First-principles data

## orthorhombic InGa2Sb3 [Cmc21]
r²SCAN results
theoretical smallest direct gap: 0.151 eV

## rhombohedral AgTlSe2 [R-3m], +2.4% biaxial strain in the (11-20) plane, other dimensions held
PET-MAD-S 1.6 (machine-learned potential) results
remark: without LO-TO splitting
highest zone-center phonon: 109 cm⁻¹

## tetragonal NaLaZrO4 [P4/nmm]
TASK results
remark: doubtful
hole mass (harmonic mean over directions): 5.891 m_e

## Pt3SiGe4 [R3m]
HSE results
formation energy: -0.1 eV per atom

## Cs2SrPb2Se4 [C2/m]
DD-RSH-CAM results
theoretical smallest direct gap: 2.159 eV

## monoclinic TlInPbBr2I2 [Cm]
HSE results
density: 5.493 g/cm³
mean distance to the nearest neighbour: 3.190 Å
lattice constant a: 16.74 Å
lattice constant b: 4.482 Å
lattice constant c: 8.245 Å
β of the conventional cell: 113.3 °

## cubic HfIr2In [Fm-3m]
HSEsol results
theoretical band gap: 0.0 eV

## monoclinic InGaAl4N5As [Cm]
LDA results
theoretical band gap: 0.0 eV